First-principles data

compound  symmetry  case  method  remark  work function [eV]
Sc1 Sn1 Sr1 (100) surface  P4/nmm, tetragonal  thickness t = 11.9 Å  LDA  -  3.4
Bi2AsSe  R-3m  (10-10) surface, 10.6 Å film  r2SCAN+D3(BJ)+SOC  -  4.2
Ba2 S3 Y1 (010) surface  C2/m, monoclinic  thickness t = 6.3 Å  HSE06  -  2.4
Ca1 Ge3 V1 (10-10) surface  P6<sub>3</sub>/mmc, hexagonal  thickness t = 15.9 Å  HSE06  -  4.1
Ge1 S3 Sc4  -  slab cut parallel to the (100) plane, thickness ~8 Å, Ce replacing the outermost Sc atoms  PBEsol  -  3.2
Co2 Ni1 Ru1 (11-20) surface  P-6m2, hexagonal  thickness t = 6.4 Å  HSE06  doubtful: the run may have ended in a false, metastable or unconverged electronic or spin state  4.3
Ag1 In1 La1 Sr1  -  slab cut parallel to the (110) plane, thickness ~8 Å, Al replacing the outermost In atoms  HISS+SOC  -  3.1
Ge2 La1 Ni2 Zr1 (11-20) surface  P-3m1, trigonal  thickness t = 4.2 Å  PBEsol  -  3.7